First-principles data

[OFR2] Ag3Ga3Mg [R-3, rhombohedral] (remark: doubtful: it includes the strain energy of another functional's geometry): formation energy from the elements = -0.03 eV/atom